First-principles data

corundum-type V₂O₃ [R3̄c], (101̄0) in-plane biaxial strain of -3.6%, no out-of-plane cell relaxation | DFT-PBEsol (remark: doubtful; without LO-TO splitting) | highest zone-center phonon frequency: 724 cm-1
V₄S₃O₃ [C2] | DFT-PBEsol | formation energy: -1.43 eV/atom
Ti5Pt3 [Cmmm] | DFT (LDA) | density of states within about 0.2 eV of the Fermi level: 1.336 states/eV per atom
Cs₃K₃Br₂ClI₃ [Cm] | hybrid DFT (HSE06) (remark: doubtful: it includes the strain energy of another functional's geometry) | energy of mixing from CsKBrI and CsKClI in the R3m structure: 0.942 meV/atom
In₂BiSbO₈ [Immm] | DFT-PBEsol | volume: 12.9 Å³/atom
Sc3InO [Pm-3m] | DFT (LDA) | formation energy: -1.76 eV/atom
ordered AlAs₀.₈Sb₀.₂ [R3m] | DFT (LDA) | mean electron effective mass: 0.36 m_e
Sc₆In₄GaSn [I4/mmm] | r²SCAN+D3(BJ)-ATM+SOC | density of states within about 0.4 eV of the Fermi level: 0.842 states/eV per atom
MgCd₃S₂Te₂ [Amm2] | DFT (r2SCAN) | formation energy: -0.82 eV/atom
Sr₂PdCu [R3m], -1% isotropic strain within the (112̄0) plane | CHGNet 0.3.0 (machine-learned potential) | energy relative to the unstrained cell: 0.562 meV/atom | mean in-plane stress, positive in tension: -0.280 GPa
rock-salt SnTe [Fm-3m], +2% biaxial strain in the (111) plane | PBEsol+SOC | energy relative to the unstrained cell: 5.070 meV/atom | mean in-plane stress, positive in tension: 1.288 GPa
MnZnCo₂Se₄ [P4̄2m] | PBEsol+SOC (remark: doubtful: the cells may be in different spin or electronic states, so their differences needn't come from the stated change) | net magnetic moment: 0.87 μB/atom
Zn₄Pt₂GaSi [P6̄m2] | HISS | calculated band gap: 0.00 eV
ScAg4 [I4/m] | PET-OMat-S (machine-learned potential) | highest zone-centre vibration of the computed cell: 211.0 cm⁻¹
ordered Ge₀.₂₅Si₀.₇₅ [I4̄2d] | hybrid DFT (HSE06) | formation energy: 0.01 eV/atom
Cs3Rb3Cl2Br4 [C2] | hybrid DFT (HSE06) | formation energy: -1.99 eV/atom